Computed values

| compound | symmetry | system | method | remark | magnetization M [Bohr magnetons per atom] |
|---|---|---|---|---|---|
| Hf4CrN4 | I4/m | - | mBEEF | - | 0.18 |
| NaCrSe2(11-20) slab | R3m | 3.7 Å film | HSE06 | - | 0.75 |
| Co2NiAl3 | P3m1 | - | PBEsol+SOC | - | 0.39 |
| PrCd2 | - | thin (10-10)-oriented layer, about 9 Å thick | LDA | - | 0.94 |
| Fe4Pd5 | I4/mmm | (110) surface, 11.3 Å film | PBEsol | - | 1.52 |
| K2VBr6 | C2/m | (001) surface, 17.8 Å film | r2SCAN+D3(BJ)-ATM | - | 0.11 |
| Rb2ReBr6 | Fm-3m | - | LDA (VWN) | not the ground state | 0.33 |
| Cr2ZrS4 | - | thin (001)-oriented layer, about 11 Å thick (on the ordered crystal's own axes) | PBEsol | - | 0.85 |